[BEEF-vdW] Mg2Rh2Zn in P4/mbm, (100) surface, 12.9 Å film (remark: doubtful): electronic density of states near the Fermi level (within about 0.2 eV) = 0.349 states/eV per atom
[PET-OMat-S (machine-learned potential)] cubic Cd4Au4In3Sn in P-43m: transverse wave speed c_T in a polycrystalline solid = 0.999 km/s, θ_D from the mean sound velocity = 116.8 K
[r²SCAN] Sc3Cu6Ga5 in C2/m, neutral Sc interstitial, 28-atom cell: greatest distance moved by any host atom = 0.660 Å
[HSE] MgY2Au, film with its surfaces parallel to the (110) planes, about 8 Å thick, with Cu for the outermost Au: calculated band gap = 0.00 eV
[r²SCAN] ZrSi2 in C2/c: length of lattice vector a = 3.688 Å, b = 14.87 Å, lattice constant c = 3.666 Å
[HISS] monoclinic MgWO4, S replacing O (next to 1 W), 1 in 16: calculated maximum bandgap in the neighbourhood of the Fermi energy = 4.029 eV, calculated HOMO-LUMO energy gap ΔE_HL = 4.029 eV [experimental value: undoped MgWO4 (wolframite, P2/c): band gap 4.06 eV (direct, optical absorption)]
[r²SCAN] orthorhombic WPt5 in Cmmm, neutral missing W atom, 36-atom cell: electronic density of states near the Fermi level (within about 0.4 eV) = 0.862 states/eV per atom
[r²SCAN] (11-20) trigonal B4P3As surface in P3m1, 4.8 Å film: valence band maximum below the vacuum level = 5.90 eV